{"formula": "HgLi2Se4Si", "sg": "I-42m, No. 121", "xc": "r²SCAN", "static relative permittivity": 11}
{"formula": "Ga2SeTe2", "sg": "Cc", "case": "-0.5% biaxial strain in the (010) plane", "xc": "r²SCAN", "static relative permittivity": 11}
{"formula": "FrInO2", "sg": "I-42d", "xc": "r²SCAN", "static relative permittivity": 13}
{"formula": "K2Na2SnO4", "sg": "C2/m", "xc": "r²SCAN", "static relative permittivity": 8}
{"formula": "BaO3Zr", "sg": "R-3, No. 148", "xc": "r²SCAN", "static relative permittivity": 15, "experiment": "BaO3Zr (Pm-3m): static permittivity 39"}
{"formula": "BeS4Zn3", "sg": "P-43m, No. 215", "case": "-0.8% uniaxial strain parallel to [001]", "xc": "PBEsol", "static relative permittivity": 9}
{"formula": "KORb", "sg": "F-43m, No. 216", "xc": "PBEsol", "static relative permittivity": 9}
{"formula": "ZnSe", "sg": "Cm", "xc": "PBEsol", "remark": "doubtful", "static relative permittivity": 10, "experiment": "ZnSe (F-43m): static permittivity 9.1 (clamped)"}
{"formula": "Ba2FInO3", "sg": "P4/nmm, No. 129", "xc": "r²SCAN", "static relative permittivity": 20}
{"formula": "ClIO2Y2", "sg": "P4mm, No. 99", "xc": "PBEsol", "static relative permittivity": 15}
{"formula": "titanite-type AlCaFO4Si", "xc": "r2SCAN+D3(BJ)-ATM", "static relative permittivity": 9}
{"formula": "GeSi5", "sg": "Imm2", "case": "-0.75% uniaxial strain along [010]", "xc": "PBEsol", "remark": "doubtful", "static relative permittivity": 14}